DFT results

compound & space group & functional & result \\
\hline
Lu$_2$ZrO$_5$ & P2$_1$/c & r2SCAN & formation enthalpy -3.8 eV per atom \\
Sr$_2$LaCoO$_5$ & C2 & r2SCAN+U & formation enthalpy -2.8 eV per atom \\
Zr$_2$VAl$_3$ & P6$_3$/mmc & PBEsol & computed band gap E$_g$ 0.0 eV \\
α-gallium sesquioxide & - & r2SCANh & magnetic moment per atom 0.0 Bohr magnetons per atom \\